## Ti2Sc2GeSi in No. 99
DFT (r2SCAN) results
cell volume per atom: 18.4 A^3/atom

## Sr3Ba3As2P4 in No. 189
r2SCAN+rVV10 shifted to the HSE06 gap results
ordinary refractive index at 589 nm: 2.99
RI at 589 nm (along c): 3.77

## La2C2S in C2/c
DFT (r2SCAN) results
C11: 123 GPa
C12: 69.9 GPa
C13: 53.7 GPa
C22: 129 GPa
C23: 34.7 GPa
C33: 160 GPa

## Zn5Rh in No. 65
DFT (r2SCAN) results
wavelength of the dip in reflectivity: 450 nm
reflectance at the dip: 50 %

## Ba(SCN)Cl·H2O in No. 62
r2SCAN+rVV10 results
electron effective mass m_e* along the a direction: 1.6 m_e
b-axis electron effective mass: 2.0 m_e
electron effective mass along the c axis: 5.1 m_e

## Ni5CuB2 in Immm
DFT (r2SCAN) results
main component V_zz of the EFG tensor at Cu: 2.83 ×10²¹ V/m²
electric field gradient asymmetry η at the copper nucleus: 0.79
Cu quadrupolar coupling magnitude: 15.0 MHz
highest-frequency Cu NQR line: 8.26 MHz
main component V_zz of the EFG tensor at B: 0.15 ×10²¹ V/m²
electric field gradient asymmetry η at the boron nucleus: 0.86

## Ga2MnSe2S2 in No. 1
r2SCAN shifted to the HSE06 gap results
refractive index in the long-wavelength limit: 2.41
ion-clamped dielectric constant: 5.79
refractive index at 589 nm: 2.55
double refraction at long wavelengths: 0.035
Δn(589 nm): 0.043
Abbe number (ν_d): 13

## Au3Pd4Hf in No. 123
DFT (r2SCAN) results
formation energy from the elements: -0.51 eV per atom

## Ca3Ni4Ge4 in Immm
DFT (r2SCAN) results
L* (CIELAB colour): 78
a* coordinate in CIELAB color space: 3
colour coordinate b*: 7
metric chroma C*_ab: 7

## Be5Ir in No. 216
DFT (r2SCAN) results
shortest Be–Be distance: 2.09 Å
Ir–Be nearest-neighbor distance: 2.46 Å

## Ga3Cu4PtLa2 in No. 115
DFT (r2SCAN) results
formation energy from the elements: -0.50 eV per atom

## Zn4Mg8Ba in No. 139
DFT (r2SCAN) results
free-carrier plasma energy without interband screening: 4.43 eV
lowest of the three principal unscreened plasma energies: 3.77 eV
energy of the lowest plasmon mode: 10.73 eV
−Re(ε)/Im(ε) at a wavelength of 633 nm: 1.2
fraction of incident sunlight absorbed by an opaque specimen: 22 %
T_lum (film thickness 10 nm): 20 %

## Ga2PdSrGe in No. 44
DFT (r2SCAN) results
absorption cross section per unit volume of a small sphere in water from 400 to 700 nm: 14 μm²/μm³
absorption cross section per unit volume of a small sphere in water from 700 to 1350 nm: 7.3 μm²/μm³

## MoTiB in No. 63
DFT (r2SCAN) results
450 nm reflectance: 53 %
550 nm reflectance: 55 %
633 nm reflectance: 57 %
650 nm reflectance: 58 %

## ScAcTl2Te4 in No. 10
r2SCAN+rVV10 results
Tl 6s electron count per atom (filled states): 1.9
thallium 6s band centre (filled states only, valence band top at zero): -5.40 eV
Tl 6p electron count per atom (filled states): 1.0
Sc 3d electron count per atom (filled states): 1.6
scandium 3d band centre (filled states only, valence band top at zero): -2.50 eV
Ac 6d electron count per atom (filled states): 2.0

## TiNiCa3O6 in No. 167
hybrid DFT (HSE06) results
calculated E_gap: 4.57 eV